DFT results

[PBEsol at r²SCAN's lattice] baddeleyite-type HfO2, Al_Hf-N_O associate, defect charge +3, O site with CN = 3, C1 point symmetry: minimum N-O bond distance at the defect site = 1.307 Å, average distance between the defect Al atom and 3 neighboring O atoms = 1.853 Å